Within HSE, Ti4Co7Ni [P2/m] (at 20 GPa) is found to have a calculated band gap of 0.00 eV.

AsGaIn₂N₂ [P3m1, #156] was studied in HSEsol, where its calculated band gap equals 0.00 eV.